First-principles data

hydroxylated α-Al2O3(0001), with 15.3 bridging OH per nm², reaction O-H* + BEt3 → O-BEt2* + C2H6 (first ligand exchange), 1.37 nm² cell
functional: r2SCAN+rVV10
remark: other bonds change too
ΔZPE‡ relative to the adsorbed pre-reaction complex: -0.12 eV
zero-point energy correction to the transition-state energy relative to the separated reactants: -0.12 eV
ZPE correction to the reaction energy from separated reactants to separated products: 0.01 eV

Ga vacancy near the pseudomorphic Al0.5Ga0.5N/GaN(0001) interface, 1.0 Å into the Al0.5Ga0.5N from interface 2, the N face, (000-1), of GaN against Al0.5Ga0.5N, at a site bonded to 4 N, Fermi level at the VBM of GaN, against α-Ga
functional: DFT-HSE06
remark: one site in one model; a hybrid's energy for a metal is a doubtful reference; not checked against measurements
defect formation energy in charge state 0: 7.86 eV
defect formation energy in charge state -1: 9.14 eV
defect formation energy in charge state -2: 10.87 eV
defect formation energy in charge state -3: 12.95 eV

hydroxylated m-ZrO2(-111) at a bridging OH coverage of 4.5 nm⁻², Cl atom (bonded to Si) of intact adsorbed SiHCl3, at a coverage of 0.75/nm²
functional: HSE06 ΔSCF on r2SCAN+rVV10 geometries
remark: not checked against measurements; at best metastable, as a reacted form is lower; a bond of the surface opens
Cl 2p3/2 XPS chemical shift referenced to the Cl atom bonded to Si in the free SiHCl3 molecule: -3.46 eV

a-InGaZnO (In:Ga:Zn = 2:1:3), Ga atom (with a share of the trapped electrons; neighbours O at 1.88, 1.93 and 1.96 Å; nearest metal Zn at 2.65 Å; 1.74 Å from the defect) at an O vacancy holding one H (charge -1; as H on metal; the missing O was bonded to 1 In, 1 Ga and 1 Zn; nearest metals Zn at 1.7 Å, Ga at 1.7 Å, In at 2.3 Å, In at 2.8 Å and Zn at 3.2 Å)
functional: HSE06 on r2SCAN geometries
remark: such values missed their lab check; a learned potential made the glass; it may ionize in a larger cell; metals trap two of the electrons, and in HSE06 such forms are almost never as stable as charge +1
⁷¹Ga quadrupolar coupling constant C_Q: -21.9 MHz
electric field gradient asymmetry parameter: 0.59

O-atom adlayer on ZrSi2(021) (Si-terminated), axes c < a < b, 4.9 O atoms/nm²
functional: RPBE on rescaled rev-vdW-DF2 geometries
remark: the same calculation in rev-vdW-DF2 missed its lab check on pure metals
layer adsorption energy per O atom, referenced to H2O(g) minus H2(g), exothermic negative: -0.94 eV

a-InGaZnO (In:Ga:Zn = 1:1:4), O atom (bonded to 4 Zn; 3.93 Å from the defect) at an O vacancy holding one H (charge +1; as H on metal; the missing O was bonded to 1 In and 2 Zn; nearest metals Zn at 1.7 Å, Zn at 1.7 Å, Zn at 2.8 Å, In at 3.0 Å and In at 3.3 Å)
functional: LAK on r2SCAN geometries
remark: such values missed their lab check; a learned potential made the glass; includes a lasting rearrangement of the glass; the sign means little, as η is near 1
¹⁷O quadrupole coupling C_Q (eQV_zz/h): -2.59 MHz

alpha-quartz silica, Mg–P complex (Mg_{Si}–P_{Si}), total magnetic moment 1 μB for q = 0 and 0 μB for q = -1
functional: DFT-r2SCAN
remark: this method missed its lab check
ε(1-/0) − Ev: 1.63 eV
Ec − ε(1-/0): 4.98 eV

AlN (aluminum nitride), B–N complex (B_{Al}–N_{i}), charge +2, spin 1/2, about Cs symmetry, nucleus: Al with 4 N at 1.85 to 1.90 Å, 2.6 Å from the atom with the most spin
functional: PBEsol on HSE06 geometries
e²qQ/h of ²⁷Al: 7.07 MHz
net spin within the atom's Voronoi cell: 0.005 electrons

Ir (iridium) (space group Fm-3m, no. 225), Mg randomly substituted for Ir, defect-to-lattice-site ratio 12.0:100, frozen ions, orientationally averaged
functional: r2SCAN + Kubo-Greenwood on PBEsol geometries
remark: spin-orbit coupling, which is left out, would probably raise it
residual (zero-temperature) resistivity: 54.2 micro-ohm cm
specific residual resistivity of the defects ρ0/c: 4.5 μΩ cm per % of sites

elementary step SiH3Cl* → SiH2Cl* + H* on CoSi(100) (Co/Si termination, CO precoverage 3.4 nm⁻²), simulation cell of 1.17 nm² in the surface plane
functional: optB88-vdW//rev-vdW-DF2
remark: the same calculation in rev-vdW-DF2 missed its lab check on clean surfaces' barriers
reverse reaction barrier with respect to separately adsorbed products: 0.34 eV
apparent activation energy relative to the gas-phase reactant: -1.26 eV

Fe (iron) (space group Im-3m, no. 229), Cl bound to a monovacancy, FM, Cl coordinated by 14 Fe
functional: RPBE
shortest chlorine-iron distance: 2.52 Å
d(Cl–V_Fe) with the vacancy at the nearest ideal Fe site: 0.00 Å

Bi_4/GaAs(110) (clean surface), most favorable adsorption geometry found, cluster unreacted with the surface
functional: r2SCAN+rVV10 in VASP
remark: this method missed its lab check
binding energy per atom relative to free atoms (positive = bound): 2.56 eV